Crystal, Case, Theory, Remark, "Log10 of the equilibrium fractional coverage by the intact molecule, ignoring reactions (250 °C)"
amorphous SiO2 film surface with an areal OH density of 4.1/nm², "(cyclopentadienyl)tris(dimethylamido)hafnium adsorbed on a full inhibitor layer of acetic acid (bound by AcOH + OH* → C2H3O2* + H2O; 3.4 per nm²), 1.45 nm² supercell, gas pressure 10 Pa", transition-state theory on rev-vdW-DF2//r2SCAN+rVV10, not checked against measurements; one patch of a glass that a learned potential made; the slab has a lower form; with estimated vibrations, -9.4